First-principles data

Q: What does r²SCAN give for Zr3CuZn2 (#99)?
A: The mass density is 7.143 g/cm³, the average nearest-neighbor distance ⟨dNN⟩ is 2.791 Å, the unit cell dimension a is 3.153 Å, the c is 10.94 Å and the ⟨d⟩ from the Cu site to its 14 NNs is 2.937 Å.